DFT results

We ran r2SCAN+rVV10 fit to orders, Monte Carlo on InCrSe3 (R3m, no. 160) and found that its Curie temperature from exchange parameters fitted to energies of magnetic configurations is 193 K. We ran r2SCAN+rVV10 on LiRaAs (P6_3/mmc, no. 194) and found that its computed energy band gap is 1.1 eV. When Cu4NiSi2S7 (C2, no. 5) is calculated with DFT (PBE), the maximum local magnetic moment is 0.90 μB, the magnetic polarization J is 0.00 T, the magnitude of the spin polarization at the Fermi level is 0.0 % and the energy of the lowest non-ferromagnetic order relative to the ferromagnetic state is -13 meV per magnetic atom. When Gd2Pd2O5 (P4_2/m, no. 84) is calculated with r2SCAN meta-GGA, the ΔHf is -2.4 eV per atom. When UFe2P2 (I4/mmm, no. 139) is calculated with r2SCAN meta-GGA, the shear modulus is 86.7 GPa and the Young's modulus (Y) is 215 GPa. When LaAcAg2As4 (Cmm2, no. 35) is calculated with r2SCAN+rVV10, the mass density is 7.79 g/cc, the energy above the lowest-energy combination of other phases is -1 meV/atom, the cohesive energy is 4.29 eV per atom and the density of states at the Fermi energy is 0.15 per eV per atom. We ran DFT (PBE) on NbMoB2 (Amm2, no. 38) and found that its atomic volume is 11 Å³ per atom. When LaAuO2 (Cmcm, no. 63) is calculated with r2SCAN+rVV10, the ΔHf is -2.3 eV per atom.